Y₂Pd₂PBiO₂ in P4mm by PBEsol+DMFT -> computed bandgap 0.0 eV